Q: What does ωB97M-V/SMD//B3LYP-D4 give for the aqueous SiF3-OSi(OH)2F + HF + H3O⁺ reaction (Si–O cleavage, SiO2 cluster model) (3 extra explicit H2O, [preassociated etchant] = 1 M, associative mechanism) (remark: this method missed its lab check)?
A: The G_rel of the 4th TS (Si–O bond-breaking step, 25 °C, separated reactants as reference) is 29.2 kJ mol⁻¹ and the ΔG of the product complex vs. separated reactants (25 °C) is 23.6 kJ mol⁻¹.